Computed values

r2SCAN+rVV10 shifted to the HSE06 gap run on trigonal ordered In0.5Ga0.5Se0.5S0.5 (P3m1, no. 156) finished: long-wavelength refractive index = 2.65, high-frequency dielectric constant = 7.04, real part of the complex refractive index at 589 nm = 2.88, birefringence in the long-wavelength limit = 0.125, birefringence at 589 nm = 0.131, direct absorption onset at α = 1 μm⁻¹ = 1.50 eV
r2SCAN shifted to the HSE06 gap run on tetragonal Ga2Ba2KF11 (I4/mmm, no. 139) finished: long-wavelength refractive index = 1.45, high-frequency dielectric constant = 2.09, real part of the complex refractive index at 589 nm = 1.45, birefringence in the long-wavelength limit = 0.004, birefringence at 589 nm = 0.004, Abbe number (ν_d) = 99